Simulation summary

Compound	Symmetry	System	expt.	Theory	Remark	Result
RhCu2Ir2	C2/m	-	-	AM05	-	density of states within about 0.2 eV of the Fermi level 0.996 states/eV per atom
Mn3CdN	Pm-3m	-	-	LDA (VWN)	not the ground state	density of states within about 0.2 eV of the Fermi level 0.922 states/eV per atom; spin polarisation near the Fermi level -23.00 %; largest spin moment on one atom 2.824 μB
Ga2Al2YSr	Imm2	-	-	DFT (LDA)	-	density of states within about 0.4 eV of the Fermi level 0.499 states/eV per atom; energy of mixing from SrYAl4 and SrYGa4 in the F-43m structure -13.72 meV/atom
Zn2Ag4Si2Se3S5	P1	+4.5% uniaxial strain along [100], other dimensions held	-	DFT-PBEsol	doubtful	static dielectric constant 10.6
SrLiNaSe2	P3m1	-	-	DFT-r2SCAN	-	mean electronic relative permittivity 4.153; long-wavelength refractive index (mean over directions) 2.038; birefringence (extraordinary less ordinary index) -0.013
Y2O3	Pbcn	at 10 GPa	Y2O3 (Ia-3) at ambient pressure: electronic permittivity 3.64, refractive index 1.92 (mean index)	DFT-PBEsol	-	lowest optical phonon at the zone centre (negative if imaginary) 90.30 cm⁻¹; mean electronic relative permittivity 4.407; long-wavelength refractive index (mean over directions) 2.099
In2SbGaAlAs5	Cm	+4.5% uniaxial strain along [001]	-	SevenNet-0 (machine-learned potential)	without LO-TO splitting	highest zone-center phonon frequency 291 cm⁻¹
PdRuAl2	Fm-3m	-	-	DFT-PBEsol	doubtful	mean Fermi velocity 5.159 10⁵ m/s
In2Cu2Ag2TiZr	P-4m2	on the lattice of ZrTiPd2Cu2In2	-	DFT-r2SCAN	-	density of states within about 0.2 eV of the Fermi level 0.420 states/eV per atom
Na3SbSe4	I-42m	-	-	DFT-r2SCAN	-	formation energy -0.83 eV per atom
GaNbSc2C	P4/mmm	-	-	PET-OMat-S (machine-learned potential)	-	lowest optical phonon at the zone centre (negative if imaginary) 114.1 cm⁻¹
In4AlP4As	Imm2	-	-	DFT-r2SCAN	-	mean electron effective mass 0.09 electron masses
AuPdCuMg	Pmmm	-	-	PET-OMAD-S (machine-learned potential)	-	volume 14.7 Å³ per atom
Al5P2As2Sb	Imm2	-	-	M06-2X	-	computed smallest direct gap 3.780 eV
CsK2Au3Br6	C2/m	-	-	DFT-HSE06	-	transverse speed of sound in a polycrystal 0.550 km/s; elastic Debye temperature 50.67 K
Ga5N4Sb	Imm2	-	-	DFT-HSE06	-	density of states within about 0.2 eV of the Fermi level 0.088 states/eV per atom
RhIr3Ti2Ta2	Fmmm	-	-	AM05	-	density of states within about 0.2 eV of the Fermi level 0.956 states/eV per atom
CsRbSe	P42/mmc	-	-	DFT-HSE06	-	volume 47.3 Å³ per atom
ordered Ga0.5Al0.5N	R-3m	+1.5% uniaxial strain along [0001]	-	DFT-PBEsol	-	energy relative to the unstrained cell 3.290 meV/atom; uniaxial stress, positive in tension 8.464 GPa
MoNbTa2C3	R3m	-	-	DFT-HSE06	-	computed band gap 0.00 eV
MoBiN3	Cmcm	-3% biaxial strain in the (001) plane	-	DFT-r2SCAN	-	energy relative to the unstrained cell 20.69 meV/atom; mean in-plane stress, positive in tension -8.370 GPa
ordered Ge0.1Si0.9	R3m	-	-	DFT-PBEsol	-	hole mass (harmonic mean over directions) 0.205 m_e
ordered Hf0.5Ti0.5Mo	Fm-3m	-	-	DFT-PBEsol	-	lowest optical phonon at the zone centre (negative if imaginary) 144.1 cm⁻¹; electron-phonon coupling constant λ 1.418; electrons' mean free path at 300 K 2.049 nm
LaY2NC2	P-3m1	-	-	DFT-HSE06	-	formation energy -0.34 eV per atom
Fe2MnRu6Nb3	Immm	-	-	DFT (LDA)	doubtful: it includes the strain energy of another functional's geometry	formation energy 0.05 eV per atom
Pt9NiMn2	P-3m1	+1.6% biaxial strain in the (0001) plane	-	DFT-r2SCAN	-	volume 15.0 Å³ per atom
W5Nb3	P-4m2	-	-	DFT-PBEsol	-	volume 16.7 Å³ per atom
BiSbSe3	P2/m	-	-	HSE06+D3(BJ)	-	computed band gap 0.55 eV
CoMn2Ge	F-43m	-1% biaxial strain in the (001) plane	-	DFT-HSE06	doubtful: the run may have ended in a false, metastable or unconverged electronic or spin state; without LO-TO splitting	highest zone-center phonon frequency 273 cm⁻¹
SnAsS3	R-3	-	-	rVV10	-	hole mass (harmonic mean over directions) 0.750 m_e; shear modulus (Hill average) 7.71 GPa; Young's modulus (Hill average) 21.05 GPa; elastic constant C11 46.96 GPa; elastic constant C12 32.90 GPa; elastic constant C13 15.82 GPa
MoMgN2	P6_3/mmc	-	-	DFT (LDA)	-	mean electronic relative permittivity 11.60; long-wavelength refractive index (mean over directions) 3.406
GaPdZrLi	F-43m	-	-	DFT-PBEsol	-	formation energy -0.66 eV per atom